Calculated properties

O vacancy with 2 Al substituting for 2 adjacent Hf near the monoclinic HfO2(001)/amorphous SiO2 interface, 0.2 Å from interface 1 in m-HfO2
functional: HISS
remark: one site in one model; shallow levels aren't counted; a nearby site is lower; a lower state of another sort isn't counted; includes a wider rearrangement of the stack; its depth differs with its charge
stable charge with the Fermi level at the VBM of monoclinic HfO2: 2 e
stable charge with the Fermi level at the CBM of monoclinic HfO2: -2 e